| crystal | space group | system | functional | result |
|---|---|---|---|---|
| diamond cubic Si | Fd-3m | In on Si's site next to Te on Si's site | r2SCAN | association energy (In_Si^- + Te_Si^2+ ⇌ (In_Si-Te_Si)^+, > 0 is attractive) 1.32 eV |
| Ti2Pd3 | Cmcm | (110) surface, ending in Pd over Ti | r2SCAN | direction-averaged surface stress (tensile positive) 0.8 N/m |
| Cu2V2O7 | P-1 | (010) surface, ending in O over O and Cu2O, from the bulk band edges | HSE06 | ionization potential 8.19 eV |
| SrCa2P2 | P-3m1 | Ca vacancy (VCa) | r²SCAN+rVV10 with HSE06 band edges | zero-phonon energy for electron capture at a centre of charge +2 1.54 eV; relaxation energy for electron capture in charge state +2 0.32 eV; average phonon energy for electron capture in charge state +2 23 meV; lower bound to the Huang-Rhys S factor for electron capture at a centre in charge state +2 14.0; classical barrier height Eb for radiationless electron capture at defect charge +2 1.18 eV; PL band maximum ħω_max for radiative capture of a CBM electron in charge state +2 1.22 eV |
| GdMg3 | Fm-3m | (110) surface, ending in GdMg3 over GdMg3 | r2SCAN | outward displacement of the outermost Gd atoms relative to the slab centre -0.15 Å |
| V2MoFe | Fm-3m | (111) surface plane, terminated by a half-occupied layer of Fe, with V beneath | r2SCAN | surface formation energy 3.04 J m-2 |
| tetragonal Ba2YCu3O6 | P4/mmm | neutral O vacancy, site 4i at 0 0.5 0.12, O-rich | r2SCAN | energy of formation 2.89 eV |
| Cu2InGaSe4 | I-4 | (102) surface plane, terminated by a half-occupied layer of Se, with Cu2InGaSe2 beneath | r2SCAN | vacuum work function 4.87 eV |
| Sc4C3 | I-43d | neutral C vacancy, C-rich | r2SCAN | change in total magnetization 0.0 μB |
| Ag0.25Cu1.75ZnSiS4 | Pc | random alloy | r2SCAN | formation energy per atom -0.67 eV/atom |
| β-Ga2O3 | - | native Ga interstitial (Ga_i) | r2SCAN | transition level ε(3+/+) measured from the VBM 2.64 eV |
| ScPSe2S2 | P-1 | - | r²SCAN+rVV10 | calculated smallest valence-to-conduction band separation at the same k-point 1.44 eV |